CuGaSnS4 (space group I-4) by AFQMC on cohesion (against r2SCAN) -> change in cohesive energy on going from DFT to auxiliary-field QMC 0.08 eV atom⁻¹
thortveitite-type dicalcium diarsenate by AFQMC on cohesion (against r2SCAN) -> change in cohesive energy on going from DFT to auxiliary-field QMC -0.02 eV atom⁻¹
LiTlCl2 (space group Cmcm, #63) by AFQMC on cohesion (against r2SCAN+rVV10) -> change in cohesive energy on going from DFT to auxiliary-field QMC 0.02 eV atom⁻¹
Ga2AlN3 (space group Imm2) by AFQMC on cohesion (against r2SCAN) -> change in cohesive energy on going from DFT to auxiliary-field QMC 0.08 eV atom⁻¹